At the HSE level, the (100) face of strontium tantalum oxide (Sr2TaO4) [I4/mmm] (6.0 Å film) (remark: doubtful: it includes the strain energy of another functional's geometry) shows a surface energy of 0.93 J m⁻². At the PET-OMAD-S (machine-learned potential) level, the (110) face of ordered In0.6Ga0.4Te [I4/mmm] (6.1 Å film) shows a surface energy of 0.13 J m⁻². At the r²SCAN level, the (001) face of pyrite-type lithium superoxide (12.0 Å film) (remark: doubtful: the cells may be in different spin or electronic states, so their differences needn't come from the stated change) shows a surface energy of -0.34 J m⁻². At the PET-MAD-S 1.6 (machine-learned potential) level, the (110) face of Ba2LaAu intermetallic [P4mm] (11.1 Å film) shows a surface energy of 0.43 J m⁻². At the HSE level, the (100) face of NbRuNiAl intermetallic [I-4m2] (4.0 Å film) (remark: doubtful: it includes the strain energy of another functional's geometry) shows a surface energy of 2.36 J m⁻². According to SevenNet-l3i5 (machine-learned potential), the (001) face of LaAgZn2 intermetallic [Pnma] (15.3 Å film) has a surface energy of 0.50 J m⁻². According to HSE, the (110) surface of Nb5Cu [P4/mmm] (7.0 Å film) (remark: doubtful: it includes the strain energy of another functional's geometry) has a surface energy of 2.36 J m⁻². At the SevenNet-l3i5 (machine-learned potential) level, the (100) face of V10Mn intermetallic [C2/m] (13.7 Å film) shows a surface energy of 3.03 J m⁻². At the HSE level, the (110) face of Ta3Nb4 intermetallic [I4/mmm] (11.6 Å film) (remark: doubtful: it includes the strain energy of another functional's geometry) shows a surface energy of 2.41 J m⁻². According to PBEsol+SOC, the (110) surface of TaCo2In [Fm-3m] (4.3 Å film) (remark: doubtful: it includes the strain energy of another functional's geometry) has a surface energy of 1.88 J m⁻². At the GGA-PBEsol level, the (0001) surface of D024 TiPt3 [P63/mmc] (6.7 Å film) shows a surface energy of 2.13 J m⁻². According to MEAM (force field), the (11-20) face of Fe2CoNi4 intermetallic [R3m] (3.7 Å film) has a surface energy of 2.10 J m⁻². According to HSE, the (110) face of TiPt intermetallic [P4/mmm] (9.8 Å film) (remark: doubtful: it includes the strain energy of another functional's geometry) has a surface energy of 2.34 J m⁻². At the GGA-PBEsol level, the (110) surface of Ag2ClBr [I-42d] (8.5 Å film) shows a surface energy of 0.06 J m⁻². At the r²SCAN+SOC level, the (110) surface of Mg2TaPt3 [P4/mmm] (8.1 Å film) shows a surface energy of 1.92 J m⁻². At the HSE level, the (110) face of Y3ScIn4 intermetallic [P4/mmm] (5.1 Å film) (remark: doubtful: it includes the strain energy of another functional's geometry) shows a surface energy of 0.96 J m⁻².